Simulation summary

BN (boron nitride) in #216, cleavage along the (100) plane, cut between atomic planes 0.90 Å apart, with B outermost on one side and N on the other | r2SCAN | rigid separation energy (at a rigid opening of 0.15 Å): 0.684 J/m² | rigid separation energy (at a rigid opening of 0.3 Å): 2.458 J/m² | rigid separation energy (at a rigid opening of 0.45 Å): 4.915 J/m² | rigid separation energy (at a rigid opening of 0.55 Å): 6.752 J/m² | rigid separation energy (at a rigid opening of 0.6 Å): 7.690 J/m² | rigid separation energy (at a rigid opening of 0.8 Å): 10.944 J/m²
Sc (scandium) in #194, cleavage along the (10-10) plane, cut between atomic planes 1.92 Å apart | r2SCAN (remark: a lower, probably false magnetic state was set aside) | rigid separation energy (at a rigid opening of 1.05 Å): 0.942 J/m² | rigid separation energy (at a rigid opening of 1.4 Å): 1.348 J/m² | rigid separation energy (at a rigid opening of 1.9 Å): 1.825 J/m² | rigid separation energy (at a rigid opening of 2.6 Å): 2.263 J/m² | rigid separation energy (at a rigid opening of 3.6 Å): 2.549 J/m² | rigid separation energy (rigidly separated, far apart): 2.680 J/m²